We ran r2SCAN on the Mg₂NiSi(0001) surface in P6₃/mmc (treated as non-magnetic) and found that its surface energy is 0.77 J/m².

We ran r²SCAN+rVV10 on the anti-CdI2-type Ag₂F(01-12) surface and found that its surface energy is 0.94 J/m².

We ran r²SCAN+rVV10 on the (0001) surface of Li2SnCl6 in P-31m and found that its surface energy is 0.09 J/m².

We ran r²SCAN+rVV10 on the (110) surface of Mg(NH2)2 in I-42d and found that its surface energy is 0.49 J/m².

We ran r2SCAN on the (100) surface of Sc2AlSi2 in P4/mbm and found that its surface energy is 1.40 J/m².

When the (103) surface of Y2O2Te in I4/mmm is calculated with r²SCAN+rVV10, the surface energy is 0.96 J/m².

We ran r2SCAN on the Nd₂AuSi₃(112) surface in Imm2 and found that its surface energy is 1.07 J/m².

When the Li₂PdGa(111) surface in F-43m is calculated with r²SCAN+rVV10, the surface energy is 0.91 J/m².

When the BaRu₂AsP(001) surface in P4/mmm (another cut of the same face) is calculated with r2SCAN, the surface energy is 0.94 J/m².

When the WAl(001) surface in P4/nmm is calculated with PBE, the surface energy is 1.26 J/m².

When the (210) surface of CeOs3 in Pm-3m (another cut) is calculated with PBE, the surface energy is 1.06 J/m².

We ran r2SCAN on the PtGe₂(110) surface in Pnnm and found that its surface energy is 0.99 J/m².

When the NaCu₄S₄(10-10) surface in P-3m1 is calculated with PBE, the surface energy is 0.35 J/m².

We ran r2SCAN on the (110) surface of CuAl2-type Ta2Ni in I4/mcm (no spin) and found that its surface energy is 2.96 J/m².

We ran r²SCAN+rVV10 on the TaMoC₂(10-17) surface in R-3m and found that its surface energy is 2.08 J/m².

When the (010) surface of Mo2Zn3B2 in Cmmm is calculated with r²SCAN+rVV10, the surface energy is 1.36 J/m².